Calculated properties

## Cu3 Li2 O4 in C2/m
r2SCAN+U results
spin-spiral energy gain over the lowest collinear state: 0.9 meV per magnetic atom
magnitude of the spin-spiral wave vector q: 182 ° per nm
real-space periodicity of the spiral magnetic order: 20 angstrom
departure from collinearity between the closest mutually rotated neighbouring moments in the spiral: 52 deg